{"compound": "solid In(tBu)3", "system": "molecular crystal, space group P21/c, 4 formula units per primitive cell", "method": "rev-vdW-DF2", "lowest optical phonon wavenumber at Γ [cm-1]": 28}